{"compound": "RhSi", "space_group": "P213, no. 198", "system": "B20 structure, tension along [111], transverse stresses relaxed", "method": "r²SCAN", "distance between the Rh-Si neighbours that the load stretches most (at 12.5% tensile strain) [Å]": 2.789, "distance between the Rh-Si neighbours that the load stretches most (at 15% tensile strain) [Å]": 2.938, "distance between the Rh-Si neighbours that the load stretches most (at 17.5% tensile strain) [Å]": 3.040, "distance between the Rh-Si neighbours that the load stretches most (at 20% tensile strain) [Å]": 3.100, "distance between the Rh-Si neighbours that the load stretches most (at 22.5% tensile strain) [Å]": 3.153, "distance between the Rh-Si neighbours that the load stretches most (at 25% tensile strain) [Å]": 3.186}
{"compound": "4H-SiC", "system": "Be-Ti pair (Be_Si–Ti_Si), 4H polytype, charge -1, spin 1/2, on the hexagonal site of Si and the quasi-cubic site of Si, about C1 symmetry, nucleus: C with 3 Si at 1.86 Å, with the most spin", "method": "HSE", "isotropic ¹³C hyperfine coupling a [MHz]": 72.0, "axial ¹³C hyperfine coupling b (A∥ = a + 2b) [MHz]": 51.6, "net spin on the atom (in its Voronoi cell) [electrons]": 0.561, "net s spin on the atom (in its PAW sphere) [electrons]": 0.020, "net p spin on the atom (in its PAW sphere) [electrons]": 0.292}
{"compound": "CuAu-I GaAlAs2", "system": "Sr atom occupying a Ga lattice site, ordered phase of the alloy", "method": "r2SCAN with HSE06 band edges", "remark": "a further charge may be stable; this method missed its lab check", "highest stable charge [e]": 0.00, "lowest stable charge [e]": -1}
{"compound": "alpha-Al2O3", "system": "Re atom occupying an Al lattice site, charge -1, spin 1/2, about C1 symmetry, nucleus: Al with 6 O at 1.81 to 1.98 Å, 3.47 Å from the atom with the most spin", "method": "DD-PBE0 on HSE06 geometries", "quadrupole coupling eQVzz/h of ²⁷Al [MHz]": -4.30, "net spin on the atom (in its Voronoi cell) [electrons]": 0.003}
{"compound": "RuSi", "space_group": "Pm-3m", "system": "Co migration by the vacancy mechanism, on Ru's site, paired with a vacancy of Ru", "method": "r²SCAN", "Bader charge of Co (in the lowest state) [e]": -0.42, "magnetic moment of Co (in the lowest state) [μB]": 0, "relaxation volume (in the lowest state) [Å³]": -9.0, "shortest Co-Si distance (in the lowest state) [Å]": 2.44, "shortest Co-Ru distance (in the lowest state) [Å]": 2.86}
{"compound": "NbC", "space_group": "Fm-3m", "system": "Be migration by the vacancy mechanism, on C's site, paired with a vacancy of C, rich limits set by the pure elements or spontaneous vacancies, ignoring other compounds", "method": "optB86b-vdW on r2SCAN geometries", "remark": "the same calculation in r2SCAN missed its lab check; sensitive to the numerical settings; diffusion in real samples may be far faster", "activation energy of diffusion with equilibrium vacancies (Nb-rich) [eV]": 2.47, "activation energy of diffusion with equilibrium vacancies (C-rich) [eV]": 2.60}
{"compound": "interstitial C near the SiO2/4H-SiC interfaces on both polar faces (model 3)", "system": "4.8 Å into a-SiO2 from interface 1 (Si-face 4H-SiC(0001)/SiO2), coordinated by 1 O and 1 Si in charge state +2, by 1 O and 2 Si in charge state -2", "method": "HSE", "remark": "one site in one model; a metastable level; includes a wider rearrangement of the stack; the defect moves or rebonds away from this site; its depth differs with its charge; this method missed its lab check", "transition level above valence band of 4H-SiC (+2/+1) [eV]": 0.86, "transition level below conduction band of 4H-SiC (+2/+1) [eV]": 2.28, "transition level above valence band of amorphous SiO2 (+2/+1) [eV]": 3.51, "transition level below conduction band of amorphous SiO2 (+2/+1) [eV]": 3.96}
{"compound": "amorphous In-Ga oxide (In:Ga = 1:5)", "system": "O atom (bonded to 4 Ga at 1.89 to 2.28 Å), defect-free, quenched sample 4", "method": "HSE06 on r2SCAN geometries", "remark": "such values missed their lab check; a learned potential made the glass", "quadrupole coupling C_Q of ¹⁷O [MHz]": -3.43}